Computed values

Within r2SCAN shifted to the HSE06 gap, LiInSiF6 (P312) is found to have a long-wavelength refractive index of 1.55, an optical dielectric constant of 2.40, a 589 nm refractive index of 1.58, a Δn (long-wavelength limit) of 0.033, a birefringence value (Δn) at λ = 589 nm of 0.047 and an Abbe value of 26.

Within r2SCAN+U, K2Cu3RhF12 (P-1) is found to have a nearest-neighbour bond length d(Rh–F) of 1.88 Å, a nearest-neighbour bond length d(Cu–F) of 1.89 Å and a nearest-neighbour bond length d(K–F) of 2.62 Å.

Au2SbSe (Cm) was studied in DFT-r2SCAN, where its compression modulus equals 34 GPa.

LaNi2Ir (R3m) was studied in DFT-r2SCAN, where its electric field gradient (EFG) V_zz at lanthanum nuclei equals -9.04 ×10²¹ V/m², its La-site field-gradient asymmetry parameter equals 0.00, its unsigned quadrupole coupling constant (QCC) of La equals 45.0 MHz and its La NQR frequency ν_NQR (highest line) equals 9.65 MHz.

Li6MgPb2 (P-3m1) was studied in DFT-r2SCAN, where its reflectivity (450 nm) equals 60 %, its reflectivity (550 nm) equals 56 %, its reflectivity (633 nm) equals 51 % and its reflectivity (650 nm) equals 50 %.

Within DFT-r2SCAN, the Mössbauer hyperfine parameters of 151Eu in EuPd2Pt3 (P6/mmm) is found to have an isomer shift (IS) at the Eu site relative to EuF3 of -7.5 mm/s, a europium nuclear quadrupole coupling e²Qq of 6.65 mm/s, an electric field gradient (EFG) V_zz at europium nuclei of 5.29 ×10²¹ V/m² and a Eu-site field-gradient asymmetry parameter of 0.67.

KNiAl2(PO4)3·2H2O (C2/c) was studied in r2SCAN+U, where its C46 equals 2.4 GPa.

BaLaMnSe4 (Cmcm) was studied in r2SCAN+rVV10, where its electric field gradient (EFG) V_zz at barium nuclei equals -2.32 ×10²¹ V/m², its Ba-site field-gradient asymmetry parameter equals 0.05, its unsigned quadrupole coupling constant (QCC) of Ba equals 13.2 MHz, its Ba NQR frequency ν_NQR (highest line) equals 6.62 MHz, its electric field gradient (EFG) V_zz at lanthanum nuclei equals -8.64 ×10²¹ V/m² and its La-site field-gradient asymmetry parameter equals 0.24.

CsMoO2Cl3 (Imma) was studied in DFT-HSE06, where its calculated bandgap energy equals 2.88 eV.

RhSiTe3 (R-3) was studied in r2SCAN + spin-orbit coupling, where its spin-orbit-induced spin splitting in the valence band equals 0.00 meV, its valence-band linear Rashba/Dresselhaus spin-splitting coefficient equals 0.00 eV Å, its energy separation of the spin-split conduction bands equals 0.00 meV and its k-linear conduction-band spin-splitting coefficient equals 0.00 eV Å.

YRuZn4 (F-43m) was studied in DFT-r2SCAN, where its volume per atom equals 15.4 A^3/atom.

C26H36NiO4P2 (P-1) was studied in DFT-HSE06, where its calculated bandgap energy equals 3.28 eV.

La7C3I10 (P-1) was studied in r2SCAN+rVV10, where its average QTAIM atomic volume of La equals 23.7 Å3, its average QTAIM atomic volume of C equals 16.2 Å3 and its average QTAIM atomic volume of I equals 47.9 Å3.

Ti2Al (P6_3/mmc) was studied in DFT-r2SCAN, where its optical dielectric constant (real part, 633 nm) equals 4.7 and its imaginary part of the dielectric constant at a wavelength of 633 nm equals 24.

Within DFT-r2SCAN, V4MoRu (P4/mmm) is found to have a V 3d PDOS per atom integrated over occupied states of 3.9, a V 3d-band center vs. E_F (occupied states) of -1.79 eV, a Mo 4d PDOS per atom integrated over occupied states of 5.4, a Mo 4d-band center vs. E_F (occupied states) of -2.28 eV, a Ru 4d PDOS per atom integrated over occupied states of 7.3 and a Ru 4d-band center vs. E_F (occupied states) of -3.30 eV.

Hg2GeSiP4 (I-4) was studied in DFT-r2SCAN, where its electron mass m* in the basal (ab) plane equals 0.12 m_e and its conduction-band effective mass along c equals 0.11 m_e.

Rb5RuO4F2 (Amm2) was studied in DFT-r2SCAN, where its separation of the two highest valence bands in the VBM spin channel equals 0.29 eV.

Pb2AlUS6 (P21/c) was studied in DFT-r2SCAN, where its enthalpy of formation equals -1.09 eV per atom.

Ir4Zn2GaGe (P4/mmm) was studied in DFT-r2SCAN, where its ε″ (interband, 3 eV) equals 13 and its ε″ (interband, 5 eV) equals 7.7.

CaTiMo(PO4)3 (R3c) was studied in r2SCAN+U, where its compression modulus equals 127 GPa.

La8PtZn2 (C2/m) was studied in DFT-r2SCAN, where its σ_abs/V for a small spherical nanoparticle in water at λ = 400–700 nm equals 17 μm²/μm³ and its σ_abs/V for a small spherical nanoparticle in water at λ = 700–1350 nm equals 3.6 μm²/μm³.

Within r2SCAN shifted to the HSE06 gap + spin-orbit coupling, CsCl-type CsI (Pm-3m) is found to have a long-wavelength refractive index of 1.84, an optical dielectric constant of 3.37, a 589 nm refractive index of 1.88, an Abbe value of 26, an energy at which direct absorption first reaches 1 per micrometre of 4.73 eV and a calculated absorption threshold measured from the band-gap energy of 0.01 eV. Experiment gives CsI (Pm-3m) a refractive index of 1.79 (single crystal, at 565 nm, Tl-activated) and an electronic permittivity of 3 (table mostly at 300 K).

Within DFT-r2SCAN, CaZrPt2As2 (P6_3/mmc) is found to have an average QTAIM atomic volume of Ca of 13.6 Å3, an average QTAIM atomic volume of Zr of 13.3 Å3, an average QTAIM atomic volume of Pt of 23.4 Å3 and an average QTAIM atomic volume of As of 22.4 Å3.

Within r2SCAN+rVV10, Cu2ZnNiTe4 (I-42m) is found to have an average QTAIM atomic volume of Cu of 16.3 Å3, an average QTAIM atomic volume of Zn of 16.8 Å3, an average QTAIM atomic volume of Ni of 15.6 Å3 and an average QTAIM atomic volume of Te of 33.8 Å3.